Simulation summary

Q: What does HISS give for the C_O-V_O complex in β-gallium(III) oxide (on the O site with 3 Ga neighbours at a mean 1.91 Å and the O site with 4 Ga neighbours at a mean 2.01 Å, net spin 1 μB at charge +1 and 0 μB at charge 0, in a metastable form at charge +1) (remark: one charge is never the lowest (negative U); such values missed their lab check)?
A: The emission FWHM at 0 K for electron capture in charge state +1 is 0.57 eV.

Q: What does rev-vdW-DF2 give for Sb_3 cluster supported on a MoSe2 monolayer (lowest form found, unreacted with the surface) (remark: the same calculation in r2SCAN+rVV10 missed its lab check; a much lower form may have been missed)?
A: The island binding energy per atom with respect to well-separated adatoms (> 0 if bound) is 1.80 eV, the detachment energy of one atom to an isolated adatom is 2.36 eV and the per-atom atomization energy of the supported cluster, to free atoms and the bare surface is 2.13 eV.

Task: estimate the r²SCAN+rVV10 result for the reaction Si-O + H2S → Si-SH + H-O of one molecule with one Si-O bond in amorphous SiO2 with one OH group per six Si atoms (Si36O75H6 model) (at one 1.61 Å bond picked for a low transition state, with the attacked Si bonded to 4 O, and the leaving O to 2 Si at an angle of 140° to the bond, before the molecule comes) (remark: the glass is a bond-switching model).
Answer: net Bader charge of the silicon atom under attack 3.26 e and net Bader charge on the departing O -1.62 e

Q: What does r2SCAN give for Zn at the fcc Cu Σ27(115)[1-10] symmetric tilt grain boundary (substituting on the most open Cu site, one solute atom per 1.00 nm²) (remark: this method missed its lab check)?
A: The solute segregation energy, referenced to a substitutional site in bulk Cu (negative values favour segregation) is -0.10 eV.

Q: What does LAK ΔSCF on r²SCAN geometries give for amorphous In-Ga oxide (In:Ga = 2:1) (defect-free) (remark: such values missed their lab check; a learned potential made the glass)?
A: The change in the average O 1s minus Ga 2p core-level binding-energy separation with respect to crystalline β-Ga2O3, mean over 8 quenched samples is -0.42 eV, the change in mean BE(O 1s) − BE(Ga 2p), quenched minus crystalline β-Ga2O3, lowest of 8 quenched samples is -0.52 eV, the shift of the mean BE(O 1s) − BE(Ga 2p) versus crystalline β-Ga2O3, maximum over 8 quenched samples is -0.34 eV, the between-sample variability (1 s.d.) of the shift in the mean O 1s binding energy referenced to Ga 2p, for 8 quenched samples is 0.06 eV, the Δ(mean ΔBE O 1s − In 3d) vs crystalline In2O3, mean of 8 quenched samples is -0.01 eV and the ΔΔE_B(O 1s − In 3d), atom-averaged, relative to crystalline In2O3, lowest of 8 quenched samples is -0.12 eV.

Task: estimate the r²SCAN-D4/SMD//B3LYP-D4 result for the aqueous cleavage of the Zr-O bond of ZrF3-OZr(OH)3 (a cluster model of ZrO2) by H2O2 (keeping its O-O bond) (3 further explicit waters, etchant at 1 mol/L, a path on which the metal first binds the new group) (remark: this method missed its lab check; includes the metal's uptake of water; the metal may hold too few waters; forms with a further bridge, which can be much lower, were left out).
Answer: ΔG‡ of TS4 (Zr–O bond scission) measured from the separated reactants at 25 °C -77.8 kJ mol⁻¹

Task: estimate the HSE06 on r²SCAN geometries result for an O atom (bonded to 2 In and 2 Zn; 3.39 Å from the defect) at an O vacancy with one H 3.1 Å away (charge -1; as H on metal; the missing O was bonded to 1 In, 2 Ga and 1 Zn; the metals nearest to the vacant site are Zn at 1.6 Å, In at 2.0 Å, Ga at 2.3 Å, In at 3.2 Å and Ga at 3.4 Å) in low-density amorphous InGaZnO4 (5.24 g/cm³) (remark: such values missed their lab check; a learned potential made the glass; it may ionize in a larger cell; metals trap two of the electrons, and in HSE06 such forms are almost never as stable as charge +1).
Answer: C_Q(¹⁷O) 4.02 MHz

Q: What does r²SCAN-D4//ωB97X-D3(BJ) give for the gas-phase dissociative electron attachment e⁻ + LaH(NEtMe)2 → LaH(NEtMe)⁻ + NEtMe (remark: not checked against measurements)?
A: The E_th (thermochemical, 0 K) is 2.81 eV.

Q: What does ωB97M-V/SMD//B3LYP-D4 with 12 explicit outer waters and a learned potential's vibrations give for the aqueous conversion of [Ga(C4H13N3)(H2O)3]³⁺ (octahedral, singlet, ligand bound by 3 amine N) to [Ga(C4H14N3)(OH)(H2O)3]³⁺ (octahedral, singlet, ligand bound by 2 amine N, protonated at amine N) (balanced by liquid water; ligand, in any protonation state: diethylenetriamine) (remark: not checked against measurements; unsure by about 10 kJ/mol)?
A: The ΔG°(25 °C) is 19.0 kJ mol⁻¹.

Task: estimate the transition-state theory on RPBE with r²SCAN+rVV10's prefactor result for a single Al adatom at a B step (with a triangular microfacet), with Cu in every second site of its edge, of Al(111) (remark: the same calculation in r2SCAN+rVV10 missed its lab check on barriers; the added element's arrangement is assumed; only a scale, as the barrier is under 3 kT).
Answer: rate constant k(400 °C) per path for terrace hops 2.9e+11 s⁻¹

Task: estimate the r²SCAN molecular dynamics result for the recoil ejection of HfF5 from the surface of (-111) facet of monoclinic HfO2, bare before replacement of O by 2 F at 10.7 nm⁻² (kick along the outward normal to the group HfF5 as a whole with ligands that it shared with its neighbours, which has 2 Hf-F and 3 F-Hf bonds to the surface and whose Hf lies 1.89 Å below the highest atom, 1.31 nm² cell at 0 K, one trajectory after a recoil of 8.789 eV, the departing fragment being the kicked atoms with any ligands that hung on them, less any that have broken away) (remark: may be off, as the trajectory didn't conserve energy well).
Answer: kinetic energy of the departing fragment along the surface normal at t = 23.04 fs 6.77 eV, kinetic energy of the departing fragment along the surface normal at t = 47.04 fs 4.44 eV, kinetic energy of the departing fragment along the surface normal at t = 80.04 fs 2.61 eV, kinetic energy of the departing fragment along the surface normal at t = 121.62 fs 1.36 eV, kinetic energy of the departing fragment along the surface normal at t = 177.3 fs 1.07 eV and kinetic energy of the departing fragment along the surface normal at t = 242.74 fs 0.72 eV

Q: What does HSE06 give for a Cr_i center in ordered In0.5Al0.5P (P-4m2, #115) (remark: a lower state may be missing; a less sure level; a charge may not be stable; this method missed its lab check on levels)?
A: The E_ZPL (electron capture, initial charge +2) is 2.07 eV, the relaxation energy for electron capture in charge state +2 is 0.19 eV, the mean energy of the phonons coupled to electron capture by a center of charge +2 is 39 meV, the lower limit on the Huang–Rhys factor for electron capture by a center of charge +2 is 5.0, the classical activation energy for non-radiative electron capture by a centre of charge +2 is 4.56 eV and the vertical emission energy for radiative electron capture by the +2 state is 1.88 eV.

Task: estimate the PBEsol at r²SCAN's lattice result for the Au_Si-Li_i complex in silicon (Si) (charge -2, C3v symmetry, atom: the defect's Li, with 1 Au and 9 Si as neighbours).
Answer: ω_E (stiffest axis, all other atoms clamped, 64-site cell, 1 k-point) 459 1/cm

Q: What does r²SCAN on HSE06 geometries give for a W_i center in gallium arsenide (GaAs) (charge +3, spin 3/2, about Td symmetry, nucleus: As with 4 Ga at 2.44 to 2.45 Å, 8.52 Å from the atom with the most spin, mean of 12 alike) (remark: the isotropic part lacks core polarization; in a test radical the isotropic part was over 25% off the all-electron value)?
A: The ⁷⁵As isotropic hyperfine coupling constant a_iso is 1.11 MHz and the axial hyperfine interaction parameter b for ⁷⁵As (where A∥ = a + 2b) is 0.30 MHz.

Task: estimate the r²SCAN on HSE06 geometries result for the La_Al-V_O complex in sapphire (aluminum oxide) (charge +1, spin 1/2, about C1 symmetry, nucleus: Al with 5 O at 1.78 to 2.00 Å, 2.94 Å from the atom with the most spin) (remark: the sign means little, as η is near 1).
Answer: e²qQ/h of ²⁷Al 3.85 MHz

Task: estimate the ωB97X-D3(BJ) result for the product complex for the gas-phase ligand-exchange reaction TiF4 + Ga(CH3)3 → Ti(CH3)F3 + Ga(CH3)2F (singlet).
Answer: length of the Ti–F bond that is cleaved in the reaction 2.01 Å, Mayer bond index of the Ti-F bond that the reaction cleaves 0.45, length of the Ga–C bond that is cleaved in the reaction 4.11 Å, Mayer bond index of the Ga-C bond that the reaction cleaves 0.00, separation of the titanium and carbon atoms between which the reaction forms a bond 2.03 Å and Ti–C Mayer BO (bond made in the reaction) 1.19

Task: estimate the HSE06 on r²SCAN geometries result for a Ga atom (neighbours O at 1.86, 1.87 and 1.89 Å; H at 1.60 Å; nearest metal Zn at 2.92 Å; 1.6 Å from the defect) at an O vacancy holding one H (charge -1; as H on metal; the missing O was bonded to 2 Ga and 2 Zn; nearest metals Ga at 1.8 Å, Zn at 2.2 Å, Ga at 2.4 Å, Zn at 3.3 Å and Ga at 3.6 Å) in amorphous InGaZnO_x (In/Ga/Zn molar ratio 1/3/2) (remark: such values missed their lab check; a learned potential made the glass; metals trap two of the electrons, and in HSE06 such forms are almost never as stable as charge +1).
Answer: quadrupole interaction constant C_Q of the ⁷¹Ga nucleus 14.9 MHz and electric-field-gradient (EFG) asymmetry η 0.54

Q: What does RPBE on r²SCAN geometries give for interstitial Au in MoN (Pnma) (remark: not checked against measurements; the perfect host can distort, which makes this less sure; it pushes an atom of N off its site)?
A: The dissolution energy of Au, referenced to bulk Au is 8.68 eV.

Task: estimate the r²SCAN-D4//ωB97X-D3(BJ) result for the product complex for the gas-phase ligand-exchange reaction TiF4 + SiCl(CH3)3 → TiClF3 + SiF(CH3)3 (singlet) (remark: not checked against measurements).
Answer: H − H(separated reactants) at 298 K -47.1 kJ mol⁻¹

Q: What does vdW-DF2 give for acetylacetone (enol) adsorbed on bare Ru(10-10) (coverage 1.09 per nm², intact) (remark: the same calculation in r2SCAN+rVV10 missed its lab check)?
A: The adsorption energy, defined as E(adsorbate/surface) − E(surface) − E(free adsorbate) is -0.82 eV.

Q: What does ωB97M-V/SMD//B3LYP-D4 give for the aqueous cleavage of the Si-B bond of SiH2(OH)-BH3⁻ (a cluster model of boron-doped silicon) by water (helped by H3PO4) (3 further explicit waters, etchant at 1 mol/L, direct path with no adduct) (remark: this method missed its lab check; the change with temperature is unreliable)?
A: The ΔG‡ at 80 °C (maximum rise in G from the reactants or any prior minimum) is 90.3 kJ mol⁻¹, the log10 of the pseudo-first-order Eyring rate constant per bond in s⁻¹ at 80 °C and 1 mol/L etchant is -0.5, the ΔG‡ at 160 °C (maximum rise in G from the reactants or any prior minimum) is 105.5 kJ mol⁻¹ and the log10 of the pseudo-first-order Eyring rate constant per bond in s⁻¹ at 160 °C and 1 mol/L etchant is 0.2.

Q: What does r²SCAN ΔSCF on r²SCAN+rVV10 geometries give for an N atom (bonded to 2 C and Zr; one of 2 alike) of intact adsorbed Zr(NMe2)4 on dried amorphous SiO2, with strained, exposed Si and 1.4 free OH per nm² (coverage 0.69 per nm²) (remark: its lab check passed, but had no case like this; one small patch, and a learned potential made the glass; the surface is metastable, as it has a lower form)?
A: The N 1s BE (vs. E_vac of the adsorbate-free surface, one-point calibration to experiment) is 404.37 eV.

Task: estimate the r²SCAN on HSE06 geometries result for a Rh_Ti center in rutile titanium dioxide (charge +1, spin 1, about Cs symmetry, nucleus: O with 3 Ti at 1.93 to 1.97 Å, 4.02 Å from the atom with the most spin, mean of 4 alike).
Answer: quadrupolar coupling constant χ of oxygen-17 1.36 MHz and Voronoi spin population of the atom 0.010 electrons

Q: What does binary-encounter-Bethe (BEB) theory on G0W0 levels//ωB97X-D3(BJ) give for gaseous InH2(OMe) (name: dihydrido(methoxo)indium) (remark: not checked against measurements)?
A: The Maxwellian EII rate coefficient at kT_e = 2 eV is 2.6e-16 m³/s, the Maxwellian EII rate coefficient at kT_e = 3 eV is 2.1e-15 m³/s, the Maxwellian EII rate coefficient at kT_e = 5 eV is 1.3e-14 m³/s and the Maxwellian EII rate coefficient at kT_e = 10 eV is 6.9e-14 m³/s.